DFT results

## NbTiGe2 (Pmmm), on the lattice of HfTiGe2
DFT-PBEsol results
average nearest-neighbour interatomic distance: 2.680 Å
Nb-site bond length averaged over the 12 nearest neighbours: 2.912 Å

## monoclinic TiGe₂O₆ (C2, monoclinic), -3% biaxial strain in (010), no Poisson relaxation
DFT-PBE results
average nearest-neighbour interatomic distance: 1.765 Å
minimum distance from Ge to its nearest neighbors: 1.750 Å
distance from Ge to its farthest first-shell neighbor: 1.772 Å